Simulation summary

With r2SCAN+rVV10, we obtain for Mo(C6H6)2 adsorbed on a full inhibitor layer of aniline (bound by aniline + OH* → C6H6N* + H2O; 4.5 per nm²) on amorphous Al2O3 with 7.2 OH per nm² (1.11 nm² cell) (remark: not checked against measurements; a structure isn't fully relaxed; one patch of a glass that a learned potential made; the slab has a lower form) an energy of molecular adsorption, with negative values meaning bound of -0.59 eV.
With DFT-PBEsol, we obtain for wurtzite ZnO co-doped with Li (8.33% of cation sites) and Sc (8.33% of cation sites) (zero pressure, one Zn40Li4Sc4O48 SQS) (remark: not checked against measurements) a unit-cell dimension a of 3.255 angstrom and a cell length c of 5.161 angstrom.
With DFT (r2SCAN), we obtain for an O atom (bonded to 1 Ga and 2 Zn; 3.80 Å from the defect) at an O vacancy (charge 0; the missing O was bonded to 2 In and 1 Ga; nearest metals In at 1.6 Å, Ga at 1.9 Å, In at 2.0 Å, Ga at 3.2 Å and Ga at 3.2 Å) in amorphous In-Ga-Zn-O (In:Ga:Zn = 1:3:2) (remark: such values missed their lab check; a learned potential made the glass) a ¹⁷O quadrupolar coupling constant C_Q of 4.29 MHz and a quadrupolar asymmetry of 0.21.
With CCSD(T)//ωB97X-D3(BJ), we obtain for the gas-phase dissociation MgMe2 → MgMe + CH3 (remark: not checked against measurements) a bond strength (BDE, 0 K) of 2.75 eV.
With r2SCAN-D4//PBE0-D3(BJ), we obtain for the gas-phase reaction GaCl2(OtBu) → GaCl2(OH) + Me2C=CH2 (remark: not checked against measurements) a HTS − H_reactants at 298 K, single step of 199.6 kJ/mol.
With ωB97M-V//ωB97X-D3(BJ), we obtain for gaseous POBr3 (name: tribromooxophosphorus) (remark: not checked against measurements) a first vertical ionization energy of 11.05 eV, a first adiabatic ionization energy of 10.56 eV, a vertical EA of 0.95 eV, an EA (adiabatic) of 2.25 eV and a vertical electron detachment energy of the anion of 3.43 eV.
Calculations on the gas-phase reaction TeCl(OtBu) → TeCl + OtBu with a collision-limit estimate on ωB97M-V//PBE0-D3(BJ) (remark: not checked against measurements; spin-orbit coupling is treated only roughly) yield a log10 of an upper bound on the high-pressure rate constant in s⁻¹ at 200 °C of -6.0, a log10 of an upper bound on the high-pressure rate constant in s⁻¹ at 300 °C of -1.7 and a log10 of an upper bound on the high-pressure rate constant in s⁻¹ at 400 °C of 1.3.
Calculations on the initial uptake of tetrakis(dimethylamido)hafnium after the inhibitor 1,3-dimethylimidazol-2-ylidene (100 Pa; a full layer wherever it stays) on bare Cu(111) vs. a-SiO2 (4.1 OH/nm²) (10 Pa precursor partial pressure) with transition-state theory on optB88-vdW//r2SCAN+rVV10 (no better than guessing on published processes) (remark: r2SCAN+rVV10 missed its lab check on sticking probabilities; first steps on ideal surfaces, not a film's selectivity; one patch of a glass that a learned potential made; the slab has a lower form; this approach missed its lab check on selectivity; uptake on Cu(111) is rough; uptake on SiO2 is rough) yield a decadic logarithm of the uptake rate ratio r(Cu(111))/r(SiO2) at 250 °C of -19.2 and a decadic logarithm of the uptake rate ratio r(Cu(111))/r(SiO2) at 350 °C of -16.1.
With ωB97M-V//ωB97X-D3(BJ), we obtain for IrI⁺ → Ir⁺ + I in the gas phase (remark: not checked against measurements; includes a large, rough spin-orbit shift; a ground state's spin is unsure; the ion may have a lower form) an energy of dissociation at 0 K of 2.79 eV.
With DD-PBE0, we obtain for hydrogen interstitial defect in a-Ga-Zn-O, Ga/Zn = 1/5 (remark: a learned potential made the glass; leaves out levels buried in the valence band) a site-to-site standard deviation of the filled Kohn-Sham H level, q = -1 of 0.22 eV.
With HSE06 on r2SCAN geometries, we obtain for an H atom (of a hydroxyl; nearest O at 0.997 and 1.67 Å; its O has Ga at 1.90 Å (which has 4 O), Ga at 1.93 Å (5 O)) at an O vacancy holding two H (charge +2; as one H on metal and a hydroxyl; the missing O was bonded to 1 In and 3 Ga; nearest metals Ga at 1.9 Å, Ga at 2.2 Å, Ga at 2.3 Å, In at 2.5 Å and Ga at 3.6 Å) in amorphous In-Ga oxide (In:Ga = 1:5) (remark: such values missed their lab check, which had only other elements; a learned potential made the glass) a C_Q(²H) of 0.199 MHz and a quadrupolar asymmetry of 0.10.
Calculations on the gas-phase dissociative ionization e⁻ + SiH3(dmae) → SiH3⁺ + dmae + 2 e⁻ (dmae: 2-dimethylaminoethoxo) with PBE0-D3(BJ)//ωB97X-D3(BJ) (remark: not checked against measurements) yield a reaction threshold energy from thermochemistry at 0 K of 12.61 eV.
Calculations on Zr3AlN (Cmcm) (crystal structure from r2SCAN, cell edges a, c, b in order of increasing length) with r2SCAN + spin-orbit coupling + Boltzmann transport with a constant mean free path (remark: the same calculation in r2SCAN missed its lab check; so anisotropic that a polycrystal's value can lie far from the mean) yield a 295 K Hall concentration (unsigned, from the mean Hall coefficient) of 1.43 ×10²² cm⁻³ and a Hall mobility at 295 K divided by the mean free path in nm of 2.75 cm² V⁻¹ s⁻¹.
With harmonic transition-state theory on RPBE//rev-vdW-DF2, we obtain for *MoO2I2 + *Si → *MoO2I + *SiI on Mo(110) a log10 of the forward rate constant in s⁻¹ at 200 °C, per site at unit coverages of 0.5, a log10 of the forward rate constant in s⁻¹ at 300 °C, per site at unit coverages of 2.7 and a log10 of the forward rate constant in s⁻¹ at 400 °C, per site at unit coverages of 4.3.
Calculations on the NH/cubic TaN(100) adsorption system (bare surface, distorted) (non-dissociative adsorption, θ = 0.65 nm⁻²) with r2SCAN+rVV10 (remark: the thin slab distorts; the surface is metastable, as it has a lower form) yield a q_ads (Bader, net) of -0.87 e, an adsorbate-induced work-function shift, Δφ of 0.03 eV and an adsorbate magnetic moment, Hirshfeld spin analysis, magnitude of 0.00 Bohr magnetons.
With ωB97M-V//ωB97X-D3(BJ), we obtain for the gas-phase dissociative electron attachment e⁻ + GaHEt2 → GaEt2⁻ + H (remark: not checked against measurements) a reaction threshold energy from thermochemistry at 0 K of 2.35 eV.